First-principles data

- ScMg2Al (space group Cmcm): r²SCAN bare Drude plasma energy 3.74 eV, minimum Drude plasma frequency over polarization directions 3.37 eV, lowest bulk plasmon energy 12.91 eV, LSPR quality factor −ε′/ε″ (λ = 633 nm) 0.38, absorptance averaged over the solar spectrum in the opaque limit 39 %, daylight transmittance of a 10 nm film 24 %